With r2SCAN meta-GGA, we obtain for S at the Σ7 (321)[-111] symmetric tilt grain boundary in bcc Mo (substituting for Mo 1.8 Å from the boundary plane, one solute atom per 0.93 nm²) (remark: this method missed its lab check) a solute segregation energy, referenced to a substitutional site in bulk Mo (negative values favour segregation) of -1.81 eV.

Calculations on Sn-segregated Mo(110)/TiN(001) coincidence interface (one solute atom per 0.84 nm², matched at 12:10 surface cells, rotated by 26.2°, TiN strained by -1.9% and -4.1%) with DFT (PBEsol) (remark: not checked against measurements; an idealized interface, with no sites tried inside the TiN) yield a minimum segregation energy over all sites, relative to a substitutional site in bulk Mo (negative if bound) of -0.63 eV.

With r2SCAN meta-GGA, we obtain for S segregant at the coincidence interface between Mo(110) and β-Si3N4(0001) (substituting for Mo 1.0 Å from the interface plane, one solute atom per 1.05 nm², matched at 15:2 surface cells, rotated by 19.5°, Si3N4 strained by 3.6% and 1.5%) (remark: not checked against measurements; an idealized interface, with no sites tried inside the Si3N4) a solute segregation energy, referenced to a substitutional site in bulk Mo (negative values favour segregation) of -1.40 eV.